We ran SCAN0 on Rb<sub>2</sub>ScAgCl<sub>6</sub> (rubidium scandium silver chloride) (Fm-3m) and found that its volume per atom is 27.5 Å^3/atom.
When Sn3Ge4C (P3m1) is calculated with HISS, the near-Fermi-level density of states (DOS, window half-width ≈ 0.2 eV) is 0.073 states/eV per atom.